Calculated properties

Q: What does PBE+D3(BJ) give for trigonal ZrSnS2TeSe [P3m1] (2 + 2 superlattice)?
A: The cell volume per atom is 24.7 Å³/atom.

Task: estimate the rSCAN result for trigonal Zr2S2SeTe [P3m1] (remark: doubtful).
Answer: DOS near EF (about ±0.4 eV) 0.159 states/eV per atom

Task: estimate the r²SCAN result for tetragonal BaSrTi2O6 (BST50) [P4/mmm] (1 + 1 superlattice) (remark: doubtful).
Answer: harmonic mean of the directional hole effective masses 1.180 mₑ

Task: estimate the optB88-vdW result for a 2D sheet of WS2 (tungsten disulfide) (two layers, turned 180°, S over S).
Answer: IP 5.76 eV

Task: estimate the PBEsol result for trigonal Pb4GeCSn2 [P3m1] (1 + 1 superlattice) (remark: doubtful: it includes the strain energy of another functional's geometry).
Answer: formation energy 0.66 eV/atom

Q: What does PET-OMat-S+D3(BJ) (machine-learned potential) give for trigonal MgSn2I6 [P-31m]?
A: The formation energy is -0.94 eV/atom.

Task: estimate the PBE0@PBE result for a 2D sheet of Si3H.
Answer: calculated direct band gap 2.783 eV

Task: estimate the PET-OMat-S (machine-learned potential) result for cubic Hf6AlSn [Pm-3].
Answer: Poisson's ratio (Voigt–Reuss–Hill average) 0.309, speed of sound (longitudinal, polycrystalline) 3.755 km/s, vt (polycrystal) 1.972 km/s and elastic-constant Debye temperature TD 237.1 K